{"compound": "removal of one oxygen atom from an isolated RuO₂(OH) molecule to leave RuO(OH)", "method": "ωB97M-V//ωB97X-D3(BJ)", "remark": "not checked against measurements; unsure, as CCSD(T) disagrees; a ground state's spin is unsure", "BDE(0 K) [eV]": 4.37}